Simulation summary

A15 Nb3Si (Pm-3n) by r2SCAN meta-GGA → lowest plasma frequency of any direction 3.94 eV, highest plasma frequency of any direction 3.94 eV, plasma frequency along a 3.94 eV, plasma frequency along b 3.94 eV, plasma frequency along c 3.94 eV, root-mean-square Fermi velocity 2.83 10⁵ m/s
Nd2BiO2 (I4/mmm) by DFT (PBEsol) → lowest plasma frequency of any direction 0.24 eV, highest plasma frequency of any direction 5.25 eV, root-mean-square Fermi velocity 10.52 10⁵ m/s, resistivity times mean free path 28.1 10⁻¹⁶ Ω m², resistivity times mean free path, along the best axis 18.8 10⁻¹⁶ Ω m², spin polarisation of the current, negative for the minority spin 0.00 %
Zr4Hf2CsAs3Te6 (C2/m) by DFT (PBEsol) → lowest plasma frequency of any direction 0.33 eV, highest plasma frequency of any direction 3.57 eV, plasma frequency along a 3.57 eV, plasma frequency along b 3.54 eV, plasma frequency along c 0.33 eV, root-mean-square Fermi velocity 4.94 10⁵ m/s
Tl4Os7Pr23 (P6_3mc) by r2SCAN meta-GGA → lowest plasma frequency of any direction 0.76 eV, highest plasma frequency of any direction 1.00 eV, plasma frequency along a 0.76 eV, plasma frequency along b 0.76 eV, plasma frequency along c 1.00 eV, Fermi velocity 0.93 10⁵ m/s
Al6RhCo (P-6m2) by r2SCAN meta-GGA → lowest plasma frequency of any direction 3.73 eV, highest plasma frequency of any direction 4.14 eV, plasma frequency along a 4.14 eV, plasma frequency along b 4.14 eV, plasma frequency along c 3.73 eV, root-mean-square Fermi velocity 7.44 10⁵ m/s
NbO2 (P21/c) by r2SCAN meta-GGA → lowest plasma frequency of any direction 2.02 eV, highest plasma frequency of any direction 2.83 eV, plasma frequency along a 2.08 eV, plasma frequency along b 2.67 eV, plasma frequency along c 2.82 eV, root-mean-square Fermi velocity 2.56 10⁵ m/s
Ru6ThY2 (C2/c) by r2SCAN meta-GGA → lowest plasma frequency of any direction 2.57 eV, highest plasma frequency of any direction 2.70 eV, resistivity times mean free path 18.3 10⁻¹⁶ Ω m², resistivity times mean free path, along the best axis 16.1 10⁻¹⁶ Ω m², resistivity times mean free path, along the worst axis 20.4 10⁻¹⁶ Ω m², Fermi velocity 2.40 10⁵ m/s
Sn12AgPd11Mg9Li15 (P3m1) by r2SCAN+rVV10 → lowest plasma frequency of any direction 5.25 eV, highest plasma frequency of any direction 5.86 eV, plasma frequency along a 5.86 eV, plasma frequency along b 5.86 eV, plasma frequency along c 5.25 eV, root-mean-square Fermi velocity 8.65 10⁵ m/s
Cu5LiCs2Se6 (P4_2/nnm) by r2SCAN meta-GGA → lowest plasma frequency of any direction 2.02 eV, highest plasma frequency of any direction 2.06 eV, plasma frequency along a 2.06 eV, plasma frequency along b 2.06 eV, plasma frequency along c 2.02 eV, root-mean-square Fermi velocity 2.31 10⁵ m/s
ZnIr5NiLi3 (Cm) by r2SCAN meta-GGA → lowest plasma frequency of any direction 1.36 eV, highest plasma frequency of any direction 6.08 eV, plasma frequency along a 1.96 eV, plasma frequency along b 6.08 eV, plasma frequency along c 3.28 eV, root-mean-square Fermi velocity 3.84 10⁵ m/s
Ge4S5 (P-3m1) by DFT (PBEsol) → lowest plasma frequency of any direction 2.08 eV, highest plasma frequency of any direction 3.35 eV, plasma frequency along a 3.35 eV, plasma frequency along b 3.35 eV, plasma frequency along c 2.08 eV, root-mean-square Fermi velocity 4.84 10⁵ m/s